DFT results

According to PET-MAD-S 1.6 (machine-learned potential), Cd7ZnTe8 in P3m1 has a shear modulus (Hill average) of 12.37 GPa, a Young's modulus (Hill average) of 33.52 GPa, an elastic constant C11 of 54.81 GPa, an elastic constant C12 of 31.00 GPa, an elastic constant C13 of 26.76 GPa and an elastic constant C33 of 68.49 GPa. According to WC, HgMg3Se2Te2 in Cmm2, No. 35 (remark: doubtful: it includes the strain energy of another functional's geometry) has an energy of mixing from HgMg3Se4 and HgMg3Te4 in the P-43m structure of 13.22 meV/atom. At the PET-OMAD-S (machine-learned potential) level, C3Ga2Hf5 in R-3m, No. 166 shows a volume of 15 Å³/atom. According to PET-MAD-S 1.6 (machine-learned potential), Br6NaRb2Rh in P-3m1, No. 164 has an elastic constant C44 of 3.77 GPa, a Poisson's ratio (Hill average) of 0.252, a longitudinal speed of sound in a polycrystal of 2.241 km/s, a transverse speed of sound in a polycrystal of 1.290 km/s and an elastic Debye temperature of 133.3 K.